According to HSE06, oxygen vacancy with 2 incorporated fluorine atoms near the interface of amorphous Al2O3 on amorphous SiO2 (1.2 Å into the amorphous Al2O3 from interface 1) (remark: one site in one model; a nearby site is lower; a lower state of another sort isn't counted; includes a wider rearrangement of the stack; a lower structure may be missing; not checked against measurements) has a binding energy, positive = bound, referenced to 2 separate F interstitial atoms 5.1 Å into the amorphous Al2O3, at EF = EV(a-Al2O3) of 3.06 eV.